Computed values

Crystal, Space group, System, Functional, Result
Cu2HgSnSeS3, Cm, "F on Se's site, in the growth that favours it most", r2SCAN with HSE06 band edges, formation energy with Fermi level in mid gap 0.83 eV
Ca3NbN3, "Cmcm, No. 63", "neutral Nb vacancy (VNb), Nb-rich", r2SCAN, unrelaxed formation energy 8.73 eV; change of net moment 1 μB